When the etch step H(g) → H (on the site's neighbour Si), with the surface's Si-Si parted (the first reaction of H• near the Sn-Si back bond of (*Si)2(*SiH)SnH; Sn in place of the reacting Si atom) on (2×1)-reconstructed Si(100) surface with each dimer atom capped by a single H (1.18 nm² cell) is calculated with r2SCAN+rVV10, the length of the new Si-H bond in the product is 1.51 Å.